Simulation summary

At the CHGNet 0.3.0 (machine-learned potential) level, WGe2 (#139) (biaxial ε∥ = +1%, (100) plane) shows a lowest Γ-point phonon frequency excluding acoustic modes (imaginary reported as negative) of -55.72 cm⁻¹.
According to DFT-LDA, Cd3ZnSe4 (#6) has a lowest Γ-point phonon frequency excluding acoustic modes (imaginary reported as negative) of 32.03 cm⁻¹.
According to PET-OMAD-S (machine-learned potential), Al3Nb3N8 (#166) has a lowest Γ-point phonon frequency excluding acoustic modes (imaginary reported as negative) of 75.99 cm⁻¹.
According to r²SCAN, Ga2Al2PAs3 (P-4m2) (+1% biaxial strain in the (001) plane, other dimensions held) has a lowest Γ-point phonon frequency excluding acoustic modes (imaginary reported as negative) of 77.21 cm⁻¹, an average high-frequency dielectric constant of 9.506 and a directionally averaged long-wavelength refractive index of 3.083.
According to GGA-PBEsol, AgAlS2 (#156) (+1% [1-100] uniaxial strain) has a lowest Γ-point phonon frequency excluding acoustic modes (imaginary reported as negative) of 45.54 cm⁻¹, an average high-frequency dielectric constant of 8.059 and a directionally averaged long-wavelength refractive index of 2.839. In experiments on unstrained AgAlS2 (chalcopyrite, I-42d), the refractive index is 2.3.
According to GGA-PBEsol, PdCd3 (#221) has a lowest Γ-point phonon frequency excluding acoustic modes (imaginary reported as negative) of 97.32 cm⁻¹.
At the MACE-MPA-0+D3(BJ) (machine-learned potential) level, HgZnTe2 (#115) shows a lowest Γ-point phonon frequency excluding acoustic modes (imaginary reported as negative) of 26.31 cm⁻¹.
At the r²SCAN level, half-Heusler TiNiSi shows a lowest Γ-point phonon frequency excluding acoustic modes (imaginary reported as negative) of 302.5 cm⁻¹.
At the GGA-PBE level, cubic Ag2O (#224) shows a lowest Γ-point phonon frequency excluding acoustic modes (imaginary reported as negative) of 44.85 cm⁻¹.
According to DFT-LDA, CdCl2-type NiCl2 (#166) has a lowest Γ-point phonon frequency excluding acoustic modes (imaginary reported as negative) of 186.8 cm⁻¹.
At the GGA-PBE level, Mg2TeS (#115) shows a lowest Γ-point phonon frequency excluding acoustic modes (imaginary reported as negative) of 89.14 cm⁻¹.
According to PET-MAD-S 1.6 (machine-learned potential), GeSi3 (#115) (biaxial ε∥ = +2%, (100) plane) has a lowest Γ-point phonon frequency excluding acoustic modes (imaginary reported as negative) of 141.8 cm⁻¹.